DFT results

dissociative electron attachment to gas-phase SnH₃F yielding SnH₂F⁻ + H; PBE0-D3(BJ)//ωB97X-D3(BJ) (remark: not checked against measurements); thermochemical onset at 0 K 0.77 eV